First-principles data

AlAs (aluminum arsenide) [#63] was studied in GGA-PBEsol, where its electronic density of states near the Fermi level (within about 0.2 eV) equals 0.409 states/eV per atom.